First-principles data

r2SCAN+rVV10 run on Sn(100) on N-ended Ta2N(11−21) (ε-Fe2N structure) finished: W_sep = 1.21 J/m², interfacial separation = 1.99 Å
r2SCAN+rVV10 run on hexagonal Re(10-10) on a cubic TaN(100) substrate finished: W_sep = 3.79 J/m², shortest distance across the interface = 2.14 Å, ΔΦ (Re relative to TaN) = 1.81 eV